First-principles data

Crystal	Space group	Case	Functional	Result
AlTi2C	R3m	(11-20) facet, 6.1 Å thick layer	r2SCAN	surface energy 2.48 J/m²
SrIrSi	P4/nmm	neutral Si-on-Ir antisite, 24-atom cell	PBEsol	density of states within about 0.4 eV of the Fermi level 0.514 states/eV per atom